Calculated properties

Compound	Space group	Theory	Specific surface energy [J m⁻²]
BeFe$_2$(312) slab	I4/mcm, #140	r2SCAN	2.6